Calculated properties

crystal & space group & functional & result & experiment \\
\hline
tetragonal magnesium manganese(III) oxide & - & r²SCAN & density 4.33 g/cm³; energy above competing phases -4 meV/atom; cohesive energy 5.15 eV/atom & - \\
alpha-stannous sulfide & Pnma, no. 62 & optB86b-vdW & density 5.13 g/cm³; energy above competing phases -121 meV/atom & density 5.08 g/cm³ (orthorhombic) \\
SrRh$_{2}$P$_{2}$ & I4/mmm, no. 139 & r²SCAN & density 6.40 g/cm³; energy above competing phases 50 meV/atom; cohesive energy 4.94 eV/atom; states at Fermi level 0.56 per eV per atom & - \\
LaNi$_{4}$Zn$_{8}$ & I4/mmm, no. 139 & r²SCAN & density 8.04 g/cm³; energy above competing phases 42 meV/atom; cohesive energy 2.91 eV/atom; states at Fermi level 0.61 per eV per atom & - \\